First-principles data

Ta3Nb3PdPt in R3 / optB88-vdW (remark: doubtful: it includes the strain energy of another functional's geometry) / energy of mixing from Ta3Nb3Pt2 and Ta3Nb3Pd2 in the R32 structure: -2.368 meV/atom
ordered ZnP0.5Sb0.75As0.75 in P1 / PBEsol / formation energy: 0.03 eV per atom
CaMgLa2 in P4mm, (110) surface, 13.0 Å film / vdW-DF-cx / work function: 3.00 eV
stannite Cu2CdSnSe4 in I-42m, Ge substituting for Sn, 1 in 4 / PBEsol / substitution energy: 0.24 eV
Hf4S5Se3 in P3m1, Sc substituting for Hf (site 2 of 4), 1 in 12 / r2SCAN+D3(BJ) / lattice constant a: 3.666 Å / lattice constant c: 24.06 Å / mean distance from the doped site to its 6 nearest neighbours: 2.630 Å / change in volume per atom: -0.342 %
Ga2SeTe2 in Cc, (010) surface, 10.5 Å film / HISS / ionization potential: 5.85 eV
Mo2IrRh in Pmm2, neutral rhodium vacancy defect (Vac_Rh), 32-atom cell, from the pure elements / LDA (remark: doubtful: it includes the strain energy of another functional's geometry) / formation energy: 3.84 eV
Sc6SiS5 in C2/m, (010) surface, 11.0 Å film / HSE06 (remark: doubtful: it includes the strain energy of another functional's geometry) / surface energy: 1.03 J/m²
Sr3Cr2O8 in C2, neutral strontium vacancy defect (Vac_Sr) (10-fold site), 26-atom cell / HSE12s / net spin moment of the cell: 2 μB / largest spin moment on one atom: 1.020 μB
Au4InSb3 in Cm / PBEsol / volume: 21.6 Å³ per atom
Mg5Rh4Ga2 in P-1, neutral gallium vacancy defect (Vac_Ga), 33-atom cell, from the pure elements / HSE06 (remark: doubtful: it includes the strain energy of another functional's geometry) / formation energy: 3.03 eV
KGa in Pnma, neutral interstitial hydrogen (H_i), 32-atom cell / HSE06 / calculated gap between filled and empty levels: 0.000 eV
TaMo3S7Se in P3m1, sulfur-site phosphorus (P_S) (site 3 of 7), 1 in 28 / HSE06+D3(BJ) / density of states within about 0.4 eV of the Fermi level: 0.143 states/eV per atom
Sn2Ge3STe4 in Cm / PBEsol / density: 6.230 g/cm³ / mean distance from Te to its 3 nearest neighbours: 2.902 Å
CdSn8 in I4/mmm / PBEsol / formation energy: 0.02 eV per atom
Au3In5Sn in P3m1, neutral indium vacancy defect (Vac_In) (site 4 of 5), 36-atom cell / MGGAC / density of states within about 0.4 eV of the Fermi level: 0.355 states/eV per atom
HfSn3O8 in Immm / DD-r2SCANH / calculated widest gap near the Fermi level: 4.620 eV / calculated gap between filled and empty levels: 4.620 eV
Hg2OCl in P-1, mercury-site cadmium (Cd_Hg) (2-fold site), 1 in 16 / PBEsol / substitution energy: -0.91 eV
CsIBr2 in R-3m, (11-20) surface, 16.1 Å film / r2SCAN+SOC (remark: doubtful: it includes the strain energy of another functional's geometry) / surface energy: 0.09 J/m²
SnS in Cmc2_1, freestanding sheet, 5 layers / OFR2 / ionization potential: 4.57 eV [measured: SnS (Pnma): ionisation energy 4.71 eV (single crystal, 300 K, XPS)]
MgCd5S4Te2 in Cm, cadmium-site gold (Au_Cd) (site 3 of 5), 1 in 15 / r2SCAN / calculated widest gap near the Fermi level: 0.925 eV / calculated gap between filled and empty levels: 0.000 eV
Co in P6/mmm, (10-10) surface, 11.2 Å film / PBEsol+DMFT / calculated band gap: 0.00 eV [measured: bulk Co (P63/mmc): band gap 0 eV (a metal, no gap)]
Cu2Al in Cmcm, (001) surface, 10.6 Å film / MACE-MPA-0 (machine-learned potential) / surface energy: 1.15 J/m²
LuScHfO5 in Cmc2_1, hafnium-site vanadium, 1 in 4 / r2SCAN (remark: doubtful) / calculated widest gap near the Fermi level: 1.666 eV
AlB2-type YB2, (10-11) surface, 15.9 Å film / PBEsol / surface energy: 1.91 J/m²
Au5AgZn4 in P4/mmm / vdW-DF2 / density of states within about 0.4 eV of the Fermi level: 0.251 states/eV per atom
La2Cu3Pd3Al in P1 / MS-B86bl / calculated band gap: 0.00 eV
Na2TeI6 in R-3 / HSE06+D3 / mean electron effective mass: 1.74 electron masses
CaAu2Zn2Ga2 in R-3m, gold-site silver (Ag_Au), 12.5% Ag / r2SCAN / density of states within about 0.4 eV of the Fermi level: 0.351 states/eV per atom
YSc2N3 in Pmmn, (100) surface, 6.5 Å film / r2SCAN / calculated smallest direct gap: 1.353 eV
Ba2ScZrO6 in Fm-3m, C substituting for O, 1 in 18 / r2SCAN / lattice constant a: 8.465 Å / mean distance from the doped site to its 2 nearest neighbours: 1.302 Å / change in volume per atom: 2.402 %
Sc5Pd4Zn in P4/mmm, (110) surface, 4.6 Å film / r2SCAN / mean distance to the nearest neighbour: 2.664 Å / distance between the film's outermost nuclei: 2.423 Å / shortest distance between two atoms: 2.630 Å